First-principles data

A Ga atom (bonded to 4 O at 1.79 to 1.90 Å) in amorphous InGaZnO4 (defect-free, quenched sample 4) was studied in HSE06 on r2SCAN geometries (remark: such values missed their lab check; a learned potential made the glass), where its quadrupole coupling C_Q of ⁷¹Ga equals -25.2 MHz.